| compound | system | functional | remark | result |
|---|---|---|---|---|
| hydroxylated α-Al2O3(0001), with 15.3 bridging OH per nm² | reaction OH* + EtSH → SEt* + H2O (surface group's replacement), 1.37 nm² cell | RPBE//r2SCAN+rVV10 | not checked against measurements; the product isn't quite the equation's | reaction energy (from the separated reactants to the separated products) 1.88 eV; reaction energy (from the separated reactants to the adsorbed products, before desorption) 1.66 eV; desorption energy of the gaseous product 0.22 eV |
| amorphous Si3N4, surface groups: 4.3 NH2/nm² + 4.3 NH/nm² | reaction CF3COOH → O2CCF3* + H* (opening one of the surface's Si-N bonds), slab cell with a surface area of 1.16 nm² | ωB97M-V//r2SCAN+rVV10 | not checked against measurements; its edge-sharing tetrahedra may be unusually reactive; one patch of a glass that a learned potential made; the slab has a lower form | reaction energy (from the separated reactants to the adsorbed products) -1.49 eV |
| the reaction RuO(OH)* + H* → RuO* + H2O* on Al-terminated RuAl(100) | - | optB88-vdW//rev-vdW-DF2 | this method puts whole depositions too far uphill | reaction energy (each species adsorbed separately) 1.13 eV |
| dissociation of adsorbed Al(CH3)Cl2 into adsorbed AlCl2 and CH3 on the Al-terminated Al3Ta(110) surface | - | rev-vdW-DF2 | this method puts whole depositions too far uphill | reaction energy (each species adsorbed separately) 0.65 eV |